Simulation summary

a single Ru adatom on one layer of pseudomorphic Cu on Pt(111) was studied in r2SCAN+rVV10 (remark: this method missed its lab check on metal adatoms; the adatom is metastable, as it's lower once it enters or rearranges the surface; it's partly embedded in the top layer; the program warned about an electronic state; functionals disagree on its spin; the added element's arrangement is assumed), where its adsorption energy relative to the free atom (negative = bound) equals -3.998 eV.
a single Co adatom on Ru(0001) with 0.25 ML Mo substituted into the top layer was studied in RPBE (remark: the same calculation in r2SCAN+rVV10 missed its lab check on metal adatoms; the added element's arrangement is assumed), where its adsorption energy relative to the free atom (negative = bound) equals -3.643 eV.
an individual Nb atom on the (110) surface of Cu was studied in PBEsol (remark: the same calculation in r2SCAN+rVV10 missed its lab check on metal adatoms; the adatom is metastable, as it's lower once it enters or rearranges the surface; functionals disagree on its spin), where its adsorption energy relative to the free atom (negative = bound) equals -5.060 eV.
Within PBEsol, a single Ti adatom on Mo(110) under 1.5% of biaxial tension (remark: the same calculation in r2SCAN+rVV10 missed its lab check on metal adatoms) is found to have an adsorption energy relative to the free atom (negative = bound) of -5.637 eV.